{"compound": "Na3PmDy2Te6", "space_group": "C2/m, monoclinic", "method": "r²SCAN+rVV10", "hole eff. mass (a direction) [m_0]": 0.38, "hole mass along the b-axis [m_0]": 0.38, "out-of-plane hole effective mass (⊥ ab) [m_0]": 2.2}
{"compound": "KCoVSe3", "space_group": "P21/m, monoclinic", "method": "DFT (r2SCAN)", "effective mass of electrons [m_0]": 14.00}
{"compound": "PdScF6", "space_group": "P-1, triclinic", "method": "DFT (r2SCAN)", "average Bader charge of Pd [e]": 1.70, "average Bader charge of Sc [e]": 2.27, "average Bader charge of F [e]": -0.66}
{"compound": "VCrGeC", "space_group": "P-3m1", "method": "DFT (r2SCAN)", "density of states at the Fermi level [per eV per atom]": 0.51}
{"compound": "CaAu8Ga2", "space_group": "C2/m, monoclinic", "method": "DFT (r2SCAN)", "color coordinate L*": 88, "a* value": -1, "b* value": 2, "chroma (C*ab)": 2}
{"compound": "NH4CsI2", "space_group": "I41/amd, tetragonal", "method": "r²SCAN+rVV10", "cell volume per atom [Å³ per atom]": 25.8}
{"compound": "Li2MnBr4", "space_group": "Cmmm, orthorhombic", "method": "r²SCAN+U", "effective mass of electrons [m_0]": 2.00}
{"compound": "YScO2S", "space_group": "P4mm", "method": "hybrid DFT (HSE06)", "calculated band-gap energy [eV]": 4.40}